Computed values

We ran r²SCAN+U on monoclinic Na2Ni3O5 (space group C2/m) and found that its volume is 9.8 Å^3/atom. We ran r2SCAN meta-GGA on LaFe2Ge2 (space group I4/mmm) and found that its volume is 18.3 Å^3/atom. When orthorhombic SmNiSi3 (space group Cmmm) is calculated with r2SCAN meta-GGA, the volume is 16.8 Å^3/atom. When Ag3GeS4 (space group I-42m) is calculated with r²SCANh, the volume is 22.3 Å^3/atom. When Rh2UO6 (space group P42/mnm) is calculated with r2SCAN meta-GGA, the volume is 11.8 Å^3/atom. We ran r²SCAN+rVV10 on tetragonal Cs3Mn2Br7 (space group I4/mmm) and found that its volume is 33.8 Å^3/atom. When triclinic Sc5Se7 (space group P-1) is calculated with r²SCAN+rVV10, the volume is 23.0 Å^3/atom. When monoclinic Tl2ZrO3 (space group P2_1/m) is calculated with vdW-DF-cx, the volume is 17.7 Å^3/atom.